Q: What does SCAN0 give for Cd₂SbAsBr₂ (#6)?
A: The computed band gap is 1.51 eV.

Task: estimate the HSE03 result for MoVSe₂Te₂ (#156).
Answer: computed band gap 0.00 eV